First-principles data

| Formula | Space group | System | Theory | Remark | Result |
|---|---|---|---|---|---|
| gaseous MgCl(NEtMe) | - | name: chloro(ethylmethylamido)magnesium | binary-encounter-Bethe (BEB) theory on Hartree-Fock orbitals with an ωB97M-V threshold | not checked against measurements | total EI cross section (50 eV) 15.5 Å²; total EI cross section (70 eV) 16.2 Å²; total EI cross section (100 eV) 15.6 Å²; total EI cross section (200 eV) 12.1 Å²; total EI cross section (500 eV) 7.01 Å²; total EI cross section (1000 eV) 4.22 Å² |
| reaction Ru(acac)2(CO)2(g) + 3/2 HCHO(g) → Ru(s) + 3 C2H2(g) + 15/2 CO(g) + 11/2 H2(g) | - | acac: acetylacetonate | ωB97M-V with measured sublimation enthalpies | this method missed its lab check | ΔrH(298 K) 11.82 eV |
| chlorine-doped 2H-MoS2 (P63/mmc) at a doping level of 7.7×10²⁰ atoms/cm³ (2.08% S-site substitution) | - | bulk layered crystal, periodic array of neutral dopants, at the undoped r2SCAN+rVV10 lattice, site symmetry m, no spin-orbit coupling | r²SCAN on r²SCAN+rVV10 geometries | not checked against measurements; another form is close in energy, and other methods may prefer it | projection of the CBM state onto Cl 1.5 %; CBM exchange splitting ΔEex (minority − majority) 0.053 eV |
| Ir(EtCp) adsorbed on Ir(100) | - | - | RPBE//rev-vdW-DF2 | the same calculation in rev-vdW-DF2 missed its lab check | formation energy referenced to solid Ir and gas-phase CH4 and H2 6.59 eV |
| La at the coincidence interface of Mo(110) with Al-terminated α-Al2O3(0001) | - | one solute atom per 0.77 nm², matched at 11:4 surface cells, rotated by 7.1°, Al2O3 strained by 2.4% and -3.9% | r2SCAN | this method missed its lab check; an idealized interface, with no sites tried inside the Al2O3; the cell's two interfaces act on each other across the thin layer; a lower, rearranged form isn't counted | effect of solute on work of separation, per solute atom, Rice-Wang (positive = cohesion-enhancing, negative = embrittling), Mo-side fracture surface carrying the solute -1.60 eV; ΔW_sep (solute on the Mo fracture surface) -0.33 J m-2 |
| amorphous Ga2O3 | - | Ga atom (bonded to 4 O; 3.50 Å from the defect) at interstitial H (charge -1; as H on metal; nearest metals Ga at 1.5 Å, Ga at 2.5 Å, Ga at 2.8 Å, Ga at 3.2 Å and Ga at 3.4 Å) | r2SCAN | not checked against measurements; a learned potential made the glass; usually not the lowest form at this charge; without the cell's charged background, about 0.2 eV higher per unit of positive charge; with the core hole its sign may differ | Ga 1s BE shift (initial state only) vs. mean Ga BE of the defect-free film -0.23 eV; ΔEB(Ga 1s, initial state) with respect to the same site in the defect-free cell -0.22 eV |
| perovskite SrTiO3 with 2 Ba for Sr and 2 Hf for Ti in 8 formula units | - | one quasi-random cell, stress-free, space group Cc | r²SCAN+rVV10 | not checked against measurements | effective coordination number (ECN) of strontium 10.7; maximum Sr displacement from the ideal position 0.16 Å; average Ti bond length 1.948 Å; min. Ti bond length 1.842 Å; effective coordination number (ECN) of titanium 5.5; maximum Ti displacement from the ideal position 0.16 Å |
| Cu2O | Pn-3m | interstitial Ar, in the lowest form on its migration path | HSE06 | depends on the cell's size; not checked against measurements | relaxation volume of the defect with charge 0 25.1 Å3 |
| O adsorbed at 12.5 per nm² on Ge(100)-(2×1) with one Cl terminating each dimer atom | - | removal of one surface atom as GeCl(g), 1.28 nm² cell | rev-vdW-DF2//r²SCAN+rVV10 | not checked against measurements; a rebuilt layer, which a real surface needn't reach; an upper bound | removal energy of the most easily removed site found, with surface species providing any ligands 3.38 eV |
| RuAl | Pm-3m | S on Al's site near Al on Ru's site | r2SCAN | - | Ω_rel (supercell size: 216 sites) 1.3 Å3; nearest defect atom–Ru distance 2.28 Å; Bader charge of the S defect atom -0.65 e |
| amorphous In-Ga-Zn oxide (In:Ga:Zn = 5:1:6) | - | In atom (bonded to 5 O at 2.09 to 2.18 Å), defect-free, quenched sample 5 | LAK on r²SCAN geometries | such values missed their lab check, which had only other elements; a learned potential made the glass | C_Q (e²qQ/h) of ¹¹⁵In 181 MHz |
| SiH2Cl2* → SiHCl2* + H* on δ-Ni2Si(100) (axes b < a < c), Ni termination, 22.9 Ni per nm² precoverage | - | 1.05 nm² cell | optB88-vdW//rev-vdW-DF2 | the same calculation in rev-vdW-DF2 missed its lab check on clean surfaces' barriers; the saddle is mainly another motion than the bond's breaking | reverse barrier referenced to the products adsorbed separately 1.82 eV; ETS relative to the gas-phase reactant -0.96 eV |
| alpha-gallium(III) nitride | - | P substitutional on N neighboring a Mn substitutional on Ga, charge +2, C3v symmetry, local vibrational mode: the 2nd highest of 2, 2-fold degenerate, in a phonon gap | RPBE at r²SCAN's lattice | its lab check passed, but had no case like this | harmonic vibrational wavenumber 413 cm-1 |
| Si3N4 (amorphous, surface NH2: 4.3 nm⁻², surface NH: 4.3 nm⁻²) | - | band of the rock of CH3 bonded to N (mixed with the antisymmetric deformation of CH3 bonded to N; the highest in wavenumber of 4 such; 2 modes per cell) at the reacting site after the step N-H* + Hf(NMe2)4 → N-Hf(NMe2)3* + HNMe2, 1.2 nm² cell | r²SCAN+rVV10 | one small patch, and a learned potential made the glass; the product may have lower forms | relative weight of the specified vibration in the band 69 % |
| Si(100)-(2×1), with one Cl on each dimer atom | - | C atom (in C2H2; bonded to H and C, and to Cl of the surface) of reacted C2H2 (turned into C2H2Cl (with Cl from the slab, on Si)), coverage 0.85 per nm² | r²SCAN on r²SCAN+rVV10 geometries | other products may be lower | Bader charge on C in the ground state 0.08 e |
| magnesia | Fm-3m, no. 225 | Na substitutional on Mg neighboring a Na substitutional on Mg, in its lowest form at each charge | HSEsol | the supercell may bias an open shell's anisotropy; not checked against measurements | biaxial strain coefficient of the defect formation energy ((001) plane, tensile positive), lowest value over all orientations, charge state -1, Fermi energy at the valence-band edge -169 meV/%; max. slope of formation energy vs. (001) biaxial tensile strain across orientational variants of the defect, q = -1, EF = VBM -150 meV/%; rate of change of the formation energy with uniaxial-stress tensile strain along [110], q = -1, Fermi energy at the valence band edge, lowest value over orientations -96 meV/%; formation energy change per unit tensile strain under [110] uniaxial stress, highest value over orientations, q = -1, EF at the valence band maximum -43 meV/% |
| wurtzite aluminum nitride | - | Ag substitutional on Al, charge -1, spin 1/2, about C3v symmetry, nucleus: N with 4 Al at 1.88 to 1.91 Å, 2.9 Å from the atom with the most spin, mean of 3 alike | PBEsol on HSE06 geometries | - | isotropic part of the nitrogen-14 hyperfine tensor 2.15 MHz; dipolar hyperfine coupling T of ¹⁴N (A∥ = A_iso + 2T) 1.15 MHz; ¹⁴N nuclear quadrupole coupling constant 0.08 MHz; Voronoi atomic spin population ρ 0.021 electrons |
| adlayer of MoCp on Si-terminated Mo5Si3(110) | - | 1.68 nm² cell | RPBE//rev-vdW-DF2 | not checked against measurements | mean formation energy per adsorbate at 0.6 per nm², against Mo(s), CH4(g) and H2(g) 5.39 eV; mean formation energy per adsorbate at 1.2 per nm², against Mo(s), CH4(g) and H2(g) 5.41 eV; mean formation energy per adsorbate at 1.8 per nm², against Mo(s), CH4(g) and H2(g) 5.53 eV; mean formation energy per adsorbate at 2.4 per nm², against Mo(s), CH4(g) and H2(g) 5.64 eV; mean formation energy per adsorbate at 3.0 per nm², against Mo(s), CH4(g) and H2(g) 5.93 eV; mean formation energy per adsorbate at 3.6 per nm², against Mo(s), CH4(g) and H2(g) 6.38 eV |
| Ge-terminated Si(001)-2×1, otherwise clean | - | reaction SiHCl* → SiCl* + H* (decomposition of an adsorbed fragment; the group's H moves to a surface Ge atom that is two bonds from its site) bridging the two atoms of one dimer (Ge and Ge), 2.36 nm² cell | r²SCAN+rVV10 | not checked against measurements | ΔE 0.29 eV |
| zinc-blende indium(III) phosphide | - | Sn substitutional on In neighboring a C substitutional on P, charge 0, C3v symmetry, local vibrational mode: the 2nd highest of 2, 2-fold degenerate | r2SCAN | - | harmonic isotope shift ν(¹³C) − ν(¹²C) for substitution of the defect C atom -18.7 cm-1 |
| the reaction C2H4* + O* → CH2CH* + OH* on Rh(100) | - | - | harmonic transition-state theory on r²SCAN+rVV10//rev-vdW-DF2 | the same calculation in rev-vdW-DF2 missed its lab check on barriers | base-10 logarithm of the per-site forward rate constant in s⁻¹ at 200 °C and unit coverages 1.1; base-10 logarithm of the per-site forward rate constant in s⁻¹ at 300 °C and unit coverages 3.0; base-10 logarithm of the per-site forward rate constant in s⁻¹ at 400 °C and unit coverages 4.3; log10 of the reverse rate coefficient in s⁻¹ per surface site at 300 °C, for unit coverages of the reacting species 0.9 |
| hydroxylated (-111) face of monoclinic-phase HfO2 bearing 2.3 terminal and 2.3 bridging OH groups per square nanometer | - | surface O atom (bonded to 3 Hf, and to Ti of the adsorbate; 1.3 Å below the adsorbate-free surface's top heavy atom) beside the adsorbed product of the step O-Ti(OiPr)3* + H2O → O-Ti(OH)(OiPr)2* + iPrOH (earlier: Ti(OiPr)4 binds at O-H and loses OiPr as iPrOH), coverage 0.76 per nm² | r²SCAN+rVV10 | the product may have lower forms | shortest O–Hf bond 2.19 Å; longest O–Hf bond 2.23 Å; O(surface)-Ti(adsorbate) bond distance 2.05 Å |
| B1-phase GaN with Zn occupying 4.17% and Sn occupying 4.17% of cation sites | - | stress-free, one quasi-random Ga44Zn2Sn2N48 cell | r²SCAN+rVV10 | this method missed its lab check | ΔE relative to wurtzite 846.8 meV per formula unit |
| Si32C16O48H32 model of organosilicate glass (SiCOH) in which one bridge in four is CH2 | - | reaction Si-O + H2S → Si-SH + H-O of one molecule with one Si-O bond, at one 1.62 Å bond picked for a low product, with the attacked Si bonded to 4 O, and the leaving O to 2 Si at an angle of 131° to the bond | PBE0-D3(BJ) on r²SCAN+rVV10 geometries | the same calculation in r2SCAN+rVV10 missed its lab check on reaction energies; the glass is a bond-switching model | reaction energy ΔE referenced to the isolated molecule and the bare glass, negative if favorable 0.26 eV |
| titanium monosilicide | Pnma, no. 62 | Pt substitutional on Ti, rich limits set by the pure elements or spontaneous vacancies, ignoring other compounds | optB86b-vdW on r²SCAN geometries | not checked against measurements | Pt impurity formation energy in the Ti-rich limit, referenced to bulk Pt 1.90 eV; Pt impurity formation energy in the Si-rich limit, referenced to bulk Pt 0.35 eV |
| rearranged form of fluorinated wurtzite ZnO(10-10), with F | - | recoil ejection of F from the surface, kick along the outward normal to the F atom, which has 3 F-Zn bonds to the surface and lies 1.93 Å below the highest atom, 1.34 nm² cell at 0 K | PBEsol on r²SCAN geometries | not checked against measurements | vertical dissociation energy for removing a neutral fluorine atom at fixed geometry 6.20 eV |
| reaction Ni(CH2CHCH2)Cp(g) + 88/5 O3(g) → Ni(s) + 8 CO2(g) + 17/5 H2(g) + 88/5 O2(g) + 8/5 H2O(g) | - | - | r²SCAN+rVV10//rev-vdW-DF2 | this method missed its lab check, putting depositions too far uphill | ΔE_elec of reaction -67.79 eV; ΔG_rxn (200 °C, each gas at 1 bar) -75.83 eV; ΔG_rxn (300 °C, each gas at 1 bar) -77.46 eV; ΔG_rxn (400 °C, each gas at 1 bar) -79.07 eV |
| rutile GeO2 | P42/mnm | Hg on Ge's site, net spin 2 μB at charge 0 and 1 μB at charge -1 | HSE06 | such energies were too low in their lab check | vertical transition energy for radiative electron capture, initial charge state 0 1.25 eV; E_abs for electron photoemission to the conduction band from q = -1 (vertical) 2.91 eV; vertical emission energy for recombination of a valence band hole with the defect in charge state -1 0.86 eV; vertical optical ionization energy, hole to the valence band, initial charge state 0 2.52 eV |
| isolated neutral Lu–Re atom pair | - | lowest electronic state found, relative to the separate atoms | scalar-relativistic CCSD(T) | not checked against measurements | E_int at R = 0.4 Å 10122.5 eV; E_int at R = 0.8 Å 759.5 eV; E_int at R = 0.9 Å 438.6 eV; E_int at R = 1 Å 258.6 eV |
| interstitial O in amorphous In-Ga-Zn oxide (In:Ga:Zn = 2:1:3) | - | at a site where it rests at charge 0 as a peroxide ion, with O bonded to Zn at 1.95 Å, Zn at 2.13 Å, In at 2.24 Å, and O bonded to Zn at 2.02 Å, Ga at 2.16 Å, Zn at 2.47 Å | DD-PBE0 | a learned potential made the glass; not checked against measurements, and a related check on crystals missed; one site in one model | (-2/0) defect level below the bottom of the conduction band 1.16 eV; (-2/0) defect level above the top of the valence band 1.84 eV |
| silicon carbide | F-43m, no. 216 | Cr_Si substitutional defect at a 90° Shockley partial with C core, Burgers vector 1/6⟨112⟩, line along ⟨110⟩, glide plane (111), core structure: glide set, with the double-period reconstruction, one defect per 12.3 Å of line | r2SCAN | - | nearest-neighbour distance of Cr in the bulk, charge state 0 1.95 Å; Löwdin partial charge of Cr in the bulk for the 0 charge state 1.10 e; Hirshfeld moment on the Cr atom in the bulk crystal (q = 0) 1.93 μB; relaxation volume in the bulk, charge state 0 2.9 Å3 |
| defect complex of C_O and H near the interface of amorphous HfO2 on amorphous InGa3Zn2O8 | - | 6.8 Å into the amorphous InGa3Zn2O8 from interface 2 | HSE06 | one site in one model; this method missed its lab check | isotropic C-13 hyperfine coupling of the atom with the most spin at charge state 0 82.5 MHz |